DFT results

At the r2SCAN on r2SCAN+rVV10 geometries level, a surface Al atom (bonded to F and 3 O, and to C of the adsorbate; 1.4 Å below the adsorbate-free surface's top heavy atom) beside intact adsorbed AlMe3 on amorphous Al2O3 with a surface fluorine density of 7.2 nm⁻² (surface coverage 0.90 nm⁻²) (remark: one small patch, and a learned potential made the glass; the surface is metastable, as it has a lower form; partly dissociated, with a bond stretched by over 18%; at best metastable, as a reacted form is lower; a bond of the surface opens) shows a ground-state q_Bader(Al) of 2.48 e and an atoms-in-molecules (AIM) charge on Al with the core vacancy present and its charge counted of 2.80 e.